Calculated properties

amorphous InGaZnO4 of low density (4.75 g/cm³), Ga atom (bonded to 4 O; 3.38 Å from the defect) at interstitial H (charge -1; as a hydroxyl; nearest metals Zn at 2.5 Å, In at 2.9 Å, Ga at 3.3 Å, Ga at 3.4 Å and Zn at 3.6 Å) | r²SCAN (remark: such values missed their lab check; a learned potential made the glass; it may ionize in a larger cell; metals trap two of the electrons, and in HSE06 such forms are almost never as stable as charge +1) | NQCC C_Q for Ga-71: 11.7 MHz | EFG asymmetry parameter η: 0.48